Relaxed structures from a DFT study of Ru on Pt's site at the coherent twin boundary on (111) in Pt (Fm-3m)

They can include metastable forms and reference structures, such as a clean host or a free molecule. Learned potentials proposed many of the starting structures, and made any amorphous part.

A guest at one site (Pt191Ru, net moment 9 μB), relaxed in r2SCAN:
192
Lattice="8.3613 -4.8274 0 0 9.6548 0 0 0 36.4897" pbc="T T T"
Pt 5.56 -3.21 2.239
Pt 1.379 -0.796 2.21
Pt 4.171 -0.796 2.234
Pt 6.965 -0.817 2.234
Pt 0 1.592 2.21
Pt 2.801 1.617 2.239
Pt 5.587 1.613 2.234
Pt 1.397 4.01 2.234
Pt 4.19 4.032 2.234
Pt 6.983 4.031 2.21
Pt 0 6.421 2.239
Pt 2.775 6.44 2.234
Pt 6.966 -4.022 4.497
Pt 2.782 -1.606 4.506
Pt 5.568 -1.607 4.513
Pt 1.395 0.805 4.497
Pt 4.186 0.809 4.513
Pt 6.969 0.798 4.513
Pt 0 3.212 4.506
Pt 2.794 3.22 4.513
Pt 5.579 3.221 4.506
Pt 1.392 5.625 4.513
Pt 4.176 5.637 4.513
Pt 0 8.044 4.497
Pt 4.182 -2.415 6.787
Pt 6.969 -2.414 6.778
Pt 0 0 6.771
Pt 2.786 -0.001 6.778
Pt 5.574 0 6.784
Pt 1.393 2.413 6.778
Pt 4.179 2.413 6.787
Pt 6.968 2.415 6.778
Pt 0 4.829 6.787
Pt 2.787 4.827 6.784
Pt 5.575 4.827 6.778
Pt 1.394 7.242 6.778
Pt 5.576 -3.219 9.084
Pt 1.394 -0.805 9.08
Pt 4.181 -0.806 9.085
Pt 6.968 -0.803 9.085
Pt 0 1.609 9.08
Pt 2.785 1.608 9.084
Pt 5.573 1.609 9.085
Pt 1.393 4.024 9.085
Pt 4.18 4.022 9.085
Pt 6.968 4.023 9.08
Pt 0 6.439 9.084
Pt 2.788 6.436 9.085
Pt 4.181 -2.414 11.386
Pt 6.968 -2.414 11.384
Pt 0 0 11.382
Pt 2.787 0 11.384
Pt 5.574 0 11.386
Pt 1.393 2.413 11.384
Pt 4.181 2.414 11.386
Pt 6.968 2.414 11.384
Pt 0 4.827 11.386
Pt 2.787 4.827 11.386
Pt 5.575 4.827 11.384
Pt 1.393 7.242 11.384
Pt 6.968 -4.023 13.656
Pt 2.787 -1.609 13.656
Pt 5.574 -1.609 13.657
Pt 1.393 0.804 13.656
Pt 4.18 0.805 13.657
Pt 6.968 0.805 13.657
Pt 0 3.218 13.656
Pt 2.787 3.218 13.657
Pt 5.575 3.218 13.656
Pt 1.394 5.632 13.657
Pt 4.181 5.632 13.657
Pt 0 8.046 13.656
Pt 5.574 -3.218 15.931
Pt 1.393 -0.805 15.931
Pt 4.181 -0.805 15.931
Pt 6.968 -0.805 15.931
Pt 0 1.609 15.931
Pt 2.787 1.609 15.931
Pt 5.574 1.609 15.931
Pt 1.394 4.023 15.931
Pt 4.181 4.023 15.931
Pt 6.968 4.023 15.931
Pt 0 6.437 15.931
Pt 2.787 6.437 15.931
Pt 4.181 -2.414 18.208
Pt 6.968 -2.414 18.208
Pt 0 0 18.208
Pt 2.787 0 18.208
Pt 5.574 0 18.208
Pt 1.394 2.414 18.208
Pt 4.181 2.414 18.208
Pt 6.968 2.414 18.208
Pt 0 4.827 18.208
Pt 2.787 4.827 18.208
Pt 5.574 4.827 18.208
Pt 1.394 7.241 18.208
Pt 6.968 -4.023 20.485
Pt 2.787 -1.609 20.484
Pt 5.574 -1.609 20.484
Pt 1.393 0.805 20.485
Pt 4.181 0.805 20.484
Pt 6.968 0.805 20.484
Pt 0 3.218 20.484
Pt 2.787 3.218 20.484
Pt 5.574 3.218 20.484
Pt 1.394 5.632 20.484
Pt 4.181 5.632 20.484
Pt 0 8.046 20.485
Pt 5.575 -3.218 22.759
Pt 1.393 -0.804 22.76
Pt 4.18 -0.805 22.759
Pt 6.968 -0.805 22.759
Pt 0 1.609 22.76
Pt 2.787 1.609 22.759
Pt 5.574 1.609 22.759
Pt 1.394 4.023 22.759
Pt 4.181 4.023 22.759
Pt 6.968 4.023 22.76
Pt 0 6.437 22.759
Pt 2.787 6.437 22.759
Pt 4.181 -2.414 25.029
Pt 6.968 -2.414 25.031
Pt 0 0 25.033
Pt 2.787 0 25.031
Pt 5.574 0 25.029
Pt 1.393 2.413 25.031
Pt 4.181 2.414 25.029
Pt 6.968 2.414 25.031
Pt 0 4.827 25.029
Pt 2.787 4.827 25.029
Pt 5.575 4.827 25.031
Pt 1.393 7.242 25.031
Pt 6.968 -4.023 27.336
Pt 2.785 -1.608 27.332
Pt 5.573 -1.609 27.331
Pt 1.394 0.805 27.336
Pt 4.181 0.806 27.331
Pt 6.968 0.803 27.331
Pt 0 3.216 27.332
Pt 2.788 3.218 27.331
Pt 5.576 3.219 27.332
Pt 1.393 5.631 27.331
Pt 4.18 5.633 27.331
Pt 0 8.045 27.336
Pt 4.179 -2.413 29.628
Pt 6.968 -2.415 29.637
Pt 0 0 29.644
Pt 2.786 0.001 29.637
Pt 5.574 0 29.631
Pt 1.394 2.413 29.637
Pt 4.182 2.414 29.628
Pt 6.969 2.414 29.637
Pt 0 4.826 29.628
Pt 2.787 4.827 29.631
Pt 5.575 4.828 29.637
Pt 1.393 7.242 29.637
Pt 5.579 -3.221 31.91
Pt 1.395 -0.805 31.918
Pt 4.186 -0.809 31.903
Pt 6.969 -0.798 31.903
Pt 0 1.611 31.918
Pt 2.782 1.606 31.91
Pt 5.568 1.607 31.903
Pt 1.392 4.03 31.903
Pt 4.176 4.018 31.903
Pt 6.966 4.022 31.918
Pt 0 6.442 31.91
Pt 2.794 6.435 31.903
Pt 6.983 -4.031 34.205
Pt 2.801 -1.617 34.176
Pt 5.587 -1.613 34.182
Pt 1.379 0.796 34.205
Pt 4.171 0.796 34.182
Pt 6.965 0.817 34.182
Pt 0 3.234 34.176
Pt 2.775 3.215 34.182
Pt 5.56 3.21 34.176
Pt 1.397 5.644 34.182
Pt 4.19 5.623 34.182
Pt 0 8.063 34.205
Pt 4.181 -2.414 36.453
Pt 6.98 -2.435 36.453
Ru 0 0 36.453
Pt 2.763 0 36.453
Pt 5.574 0 36.453
Pt 1.381 2.393 36.453
Pt 4.181 2.414 36.453
Pt 6.98 2.435 36.453
Pt 0 4.827 36.453
Pt 2.787 4.827 36.453
Pt 5.598 4.827 36.453
Pt 1.381 7.262 36.453
